DFT results

trigonal BaGaSb [P3m1, #156], at 300 K
functional: r²SCAN+rVV10
frequency below which heat is carried in 100 nm grains (50%): 59 cm-1
frequency below which heat is carried in 100 nm grains (90%): 92 cm-1

trigonal BaRuSbO₆ [P312, #149], at 600 K
functional: r2SCAN
frequency below which heat is carried in 100 nm grains (50%): 75 cm-1
frequency below which heat is carried in 100 nm grains (90%): 275 cm-1

monoclinic LiErP₄O₁₂ [C2/c, #15], at 600 K
functional: r2SCAN
frequency below which heat is carried in 100 nm grains (50%): 62 cm-1
frequency below which heat is carried in 100 nm grains (90%): 773 cm-1

orthorhombic CrAsSe₃ [Pnma, #62], at 600 K
functional: r²SCAN+rVV10
frequency below which heat is carried in 100 nm grains (50%): 64 cm-1
frequency below which heat is carried in 100 nm grains (90%): 126 cm-1